Calculated properties

1. CrCoNiPt (Pmmm): HISS (remark: doubtful) shear modulus (Hill average) 49.57 GPa, Young's modulus (Hill average) 132.5 GPa, Poisson's ratio (Hill average) 0.337, longitudinal speed of sound in a polycrystal 4.334 km/s, transverse speed of sound in a polycrystal 2.149 km/s, elastic Debye temperature 297.2 K
2. Rb2NbCl6 (Fm-3m): r²SCAN+SOC density of states within about 0.4 eV of the Fermi level 0.786 states/eV per atom
3. Pt2Al3 (P-3m1), Pb_{Pt} center, 1 in 18: PET-OMat-S (machine-learned potential) substitution energy 4.6 eV
4. V7Fe6 (R-3m): DFT-r2SCAN (remark: doubtful) lowest optical phonon at the zone centre (negative if imaginary) 121.1 cm⁻¹
5. CaLa2RhS5O (P1): DFT-HSE06 (remark: doubtful: the cells may be in different spin or electronic states, so their differences needn't come from the stated change) computed band gap 0.0 eV
6. Sc2RhGa8 (Cmmm), neutral Ga vacancy (site 3 of 3), 33-atom cell: DFT-r2SCAN mean outward shift of the defect site's first shell of neighbours -0.041 Å, largest shift of a host atom 0.169 Å
7. NaReF6 (Fm-3m), Cr substituting for Re, 1 in 4: DFT-PBEsol density of states within about 0.4 eV of the Fermi level 0.518 states/eV per atom, spin polarisation near the Fermi level 99.72 %, net spin moment of the cell 7 μB, largest spin moment on one atom 1.290 μB
8. (110)-oriented Heusler ScPd2Sn surface, 9.2 Å film: DFT-PBEsol surface energy 1.3 J/m2
9. BaCuGa3 (I4mm): DFT-HSE06 computed band gap 0.0 eV
10. Mg4Au2Sn (R-3m), (10-11) surface, 11.9 Å film: r²SCAN+SOC density of states within about 0.2 eV of the Fermi level 0.330 states/eV per atom
11. YCoGa (P-62m), (10-10) surface, 11.9 Å film: SevenNet-0 (machine-learned potential) surface energy 1.2 J/m2
12. AuSn3Sb (P1), neutral O_{i} center, 30-atom cell, from the pure elements: MS-PBEl (remark: doubtful: it includes the strain energy of another functional's geometry) formation energy -1.4 eV